First-principles data

Compound; Symmetry; Case; Functional; Remark; Result
Hf3Ni4Si2; P31m; neutral V_Hf, 27-atom supercell; SCAN; -; DOS within ~0.4 eV of EF 0.694 states/eV per atom
IrB3; P63/mmc; -; PET-OMat-S (machine-learned potential); -; atomic volume 8.6 Å3/atom
Ag5Cu3; C2/m; Li_Cu (12-fold site), 1 of 9 replaced; r2SCAN; -; "length of lattice vector a 9.541 Å; b-axis lattice constant 2.875 Å; unit-cell edge length c 9.250 Å; ⟨dNN⟩ (dopant site, 12-fold coordination) 2.694 Å; relative variation of the volume per atom 0.169 %"
Sc7CBr12; R3; Cl substituting for Br (site 3 of 4), 1 in 24; r2SCAN; -; DOS within ~0.4 eV of EF 0.387 states/eV per atom
La14YAl; P4/mmm; neutral La vacancy (site 4 of 5), 32-atom cell; r2SCAN; -; "mean outward NN displacement Δr around the defect -0.049 Å; greatest distance moved by any host atom 0.132 Å"
Nb2CSTe; P3m1; ultrathin sheet, layer number N = 1; r2SCAN+D3(BJ); doubtful; WF 5.86 eV
Pt2PdCu3; P4/mmm; -; HSE06; doubtful: it includes the strain energy of another functional's geometry; heat of formation -0.18 eV/atom
TaW3Mo4; P2/m; -; HSE06; -; heat of formation -0.06 eV/atom
LiScIrSb(110) surface; F-43m; 4.5 Å thick film; r2SCAN; -; "avg. NN distance rNN 2.570 Å; distance between the top and bottom atomic planes of the slab 5.260 Å; shortest interatomic contact 2.441 Å"
VO2(R); -; (101) surface, 4.8 Å thick film; PBEsol+DMFT; -; "largest long-lived d-shell local moment in the paramagnetic state 0.604 μB; largest instantaneous d-electron local moment 1.596 μB; quasiparticle mass enhancement 1.830"
Ba2VS4; P21/m; Nb_V, 1 of 4 replaced; r2SCAN; -; substitution energy E_sub -0.16 eV
chalcopyrite CuGaTe2; -; Co_Cu, 1 of 8 replaced; r2SCAN; -; "length of lattice vector a 6.041 Å; unit-cell edge length c 11.99 Å; ⟨dNN⟩ (dopant site, 4-fold coordination) 2.537 Å; relative variation of the volume per atom 0.053 %"